DFT results

a (110)-oriented La4Pd2Sn5 surface in C2/m, no. 12 (4.3 Å film) was studied in HSE06 hybrid DFT, where its calculated E_gap equals 0.0 eV.

Rh2NiAl4 in R-3m, no. 166 was studied in HSE06 hybrid DFT, where its calculated E_gap equals 0.0 eV.

SrTlO2Br in P21/m, no. 11 was studied in LAK, where its calculated E_gap equals 2.4 eV.

A sheet of MgPSe3 in R-3 (1 layer) was studied in HSE06+D3, where its calculated E_gap equals 3.1 eV.

Within HSE06 hybrid DFT, a (010)-oriented Cs2BaCd2Te4 surface in C2/m, no. 12 (7.1 Å film) is found to have a calculated E_gap of 1.0 eV.

Within HSE12s, a (100)-oriented C49 ZrSi2 surface (7.3 Å film) is found to have a calculated E_gap of 0.0 eV. In the lab, bulk ZrSi2 (Cmcm) shows a band gap of 0 eV (metallic, no gap).

The (11-20) surface of ZnMoN2 in P63mc (5.8 Å film) was studied in SG4, where its calculated E_gap equals 0.0 eV.

Within DFT-LDA, a (100)-oriented Ag5Cu3 surface in C2/m, no. 12 (4.5 Å film) is found to have a calculated E_gap of 0.0 eV.

Pb10Mg2Te5Se6S in I4mm, no. 107 was studied in GW (G₀W₀@r²SCAN), where its calculated E_gap equals 0.6 eV.

Within r2SCAN meta-GGA, Sr2ZrMnO6 in Fm-3m, no. 225 (remark: not the ground state) is found to have a calculated E_gap of 2.3 eV.

Within EV93, PtNi2 in C2/m, no. 12 is found to have a calculated E_gap of 0.0 eV.

Within DFT (PBEsol), AgAu3Cu2Ga4 in Amm2, no. 38 (remark: doubtful: it relaxed to a cell whose proportions differ from the given one's by over 8%) is found to have a calculated E_gap of 0.0 eV.

Within DFT-LDA, a (0001)-oriented C40 NbSi2 surface (11.0 Å film) is found to have a calculated E_gap of 0.0 eV. As measured, bulk NbSi2 (P6222) has a band gap of 0 eV (a metal, no gap).

Within HSE06 hybrid DFT, a (10-10)-oriented Mg3NiIn3Ge2 surface in P-62m, no. 189 (12.5 Å film) is found to have a calculated E_gap of 0.0 eV.

a (110)-oriented AgMnBr3 surface in C2/m, no. 12 (11.5 Å film) was studied in HSE06 hybrid DFT, where its calculated E_gap equals 3.8 eV.

Within HSE06 hybrid DFT, a (11-20)-oriented In5P4As surface in R-3m, no. 166 (7.7 Å film) is found to have a calculated E_gap of 0.0 eV.